Computed values

1. single Al atom on suspended pristine single-layer 1H-WSe₂, 4% biaxial tension applied, at the relaxed adatom position: r2SCAN+rVV10 (remark: this method missed its lab check) distance of the atom from the monolayer mid-plane 3.37 Å
2. F substitutional at the Se site of freestanding single-layer 1T-SnSe₂: dielectric-dependent range-separated hybrid r2SCAN preferred charge state when the Fermi level lies at the middle of the band gap 1 e, most positive stable charge state 1 e, stable charge state, min. -1 e